Calculated properties

thermally activated ALD of HfSi on the (210) plane of HfSi terminated by silicon (cell edges a > c > b), dosing HfF4 and then SiH3CH3, doses: 10 Pa for 2 s then 100 Pa for 10 s, with 5 s purges
functional: a mean-field microkinetic model on RPBE//rev-vdW-DF2 (worse than guessing on published processes)
remark: this model missed its lab check; saturation is unsure, as dense layers rebuild the surface; no growth of HfSi, with solid C favoured; that may be false, as this functional puts deposition too far uphill
net Hf growth per cycle (400 °C): 0.00 atoms/nm²
net Si growth per cycle (400 °C): 0.00 atoms/nm²

thermal ALD of HfN on Hf/N-terminated HfN(100) from HfCl4, then H2, then NH3, doses: 10 Pa for 2 s then 100 Pa for 10 s then 100 Pa for 10 s, with 5 s purges
functional: a mean-field microkinetic model on RPBE//rev-vdW-DF2 (worse than guessing on published processes)
remark: this model missed its lab check; the model lacks some of a nitride's states, so a lack of growth may be false; no growth of HfN; that may be false, as this functional puts deposition too far uphill
net Hf growth per cycle (400 °C): 0.059 atoms/nm²
net N growth per cycle (400 °C): 0.079 atoms/nm²